Computed values

HgBeS₂ (space group I4̄2d)
functional: DD-r2SCANH with spin-orbit coupling
DD-r2SCANH minimum direct gap minus fundamental gap: 0.00 eV

Mg2GeSe3 (space group P-3m1)
functional: DD-r2SCANH with spin-orbit coupling
DD-r2SCANH minimum direct gap minus fundamental gap: 0.33 eV

ZrNbO4 (space group C2/m)
functional: DD-r2SCANH with spin-orbit coupling
DD-r2SCANH minimum direct gap minus fundamental gap: 0.24 eV

TiAs₂O₇ (space group C2/c)
functional: DD-r2SCANH with spin-orbit coupling
DD-r2SCANH minimum direct gap minus fundamental gap: 0.22 eV

LuAu₃O₆ (space group P3₁21)
functional: DD-r2SCANH with spin-orbit coupling
DD-r2SCANH minimum direct gap minus fundamental gap: 0.02 eV

cubic double perovskite Sr₂AlSbO₆
functional: DD-r2SCANH with spin-orbit coupling
DD-r2SCANH minimum direct gap minus fundamental gap: 0.00 eV

Zr(TeO₃)₂ (space group P2₁/c)
functional: DD-r2SCANH with spin-orbit coupling
DD-r2SCANH minimum direct gap minus fundamental gap: 0.00 eV

Tl₂PbZrS₄ (space group C2/c)
functional: DD-r2SCANH with spin-orbit coupling
DD-r2SCANH minimum direct gap minus fundamental gap: 0.92 eV

RbKSi₂ (space group I4₁/acd)
functional: DD-r2SCANH with spin-orbit coupling
DD-r2SCANH minimum direct gap minus fundamental gap: 0.19 eV

Cu₂CdGeSe₂S₂ (space group C2)
functional: DD-r2SCANH with spin-orbit coupling
DD-r2SCANH minimum direct gap minus fundamental gap: 0.00 eV

RbAg₂VSe₃S (space group P1)
functional: DD-r2SCANH with spin-orbit coupling
DD-r2SCANH minimum direct gap minus fundamental gap: 0.43 eV

BaSn2TeSe2 (space group P-3m1)
functional: DD-r2SCANH with spin-orbit coupling
DD-r2SCANH minimum direct gap minus fundamental gap: 0.00 eV

KMo₂O₄F₅ (space group Pmn2₁)
functional: DD-r2SCANH with spin-orbit coupling
DD-r2SCANH minimum direct gap minus fundamental gap: 0.94 eV

KNaB₂Te₂O₁₀ (space group Pna2₁)
functional: DD-r2SCANH with spin-orbit coupling
DD-r2SCANH minimum direct gap minus fundamental gap: 0.00 eV

NbReO₆ (space group P2₁/m)
functional: DD-r2SCANH with spin-orbit coupling
DD-r2SCANH minimum direct gap minus fundamental gap: 0.00 eV

GaBF4 (space group Pnma)
functional: DD-r2SCANH with spin-orbit coupling
DD-r2SCANH minimum direct gap minus fundamental gap: 0.01 eV

LaTeI (space group Pnma)
functional: DD-r2SCANH with spin-orbit coupling
DD-r2SCANH minimum direct gap minus fundamental gap: 0.00 eV

NiAs-type MgSe
functional: DD-r2SCANH with spin-orbit coupling
DD-r2SCANH minimum direct gap minus fundamental gap: 0.12 eV

Zn₂ZrTiN₄ (space group Pc)
functional: DD-r2SCANH with spin-orbit coupling
DD-r2SCANH minimum direct gap minus fundamental gap: 0.11 eV

double perovskite La₂MgTiO₆
functional: DD-r2SCANH with spin-orbit coupling
DD-r2SCANH minimum direct gap minus fundamental gap: 0.00 eV

Os4ZnGa6Si (space group P2)
functional: DD-r2SCANH with spin-orbit coupling
DD-r2SCANH minimum direct gap minus fundamental gap: 0.00 eV

Na₃Al₂V₃O₁₂ (space group Ia3̄d)
functional: DD-r2SCANH
DD-r2SCANH minimum direct gap minus fundamental gap: 0.02 eV

CuBeGaSeS₂ (space group Cc)
functional: DD-r2SCANH with spin-orbit coupling
DD-r2SCANH minimum direct gap minus fundamental gap: 0.05 eV

Ba₁₆TiOsW₆O₄₀ (space group P1)
functional: DD-r2SCANH with spin-orbit coupling
DD-r2SCANH minimum direct gap minus fundamental gap: 0.00 eV